orthorhombic TiTaW2 (010) surface [Cmm2, orthorhombic], 6.8 Å thick layer by DFT-r2SCAN (remark: doubtful: it includes the strain energy of another functional's geometry) -> surface energy σ 2.85 J m-2
cubic CsKSe (110) surface [F-43m, cubic], 5.7 Å thick layer by AM05 -> VBM depth below vacuum 3.07 eV
trigonal HfSTe [P3m1, trigonal], sheet, thickness 1 layer by PBE+D3(BJ) (remark: doubtful) -> work function Φ 4.70 eV
RuIr [P-6m2] by DFT-PBE -> electronic DOS in a window of about ±0.2 eV centered on the Fermi energy 0.850 states/eV per atom, average Fermi velocity 5.680 10⁵ m/s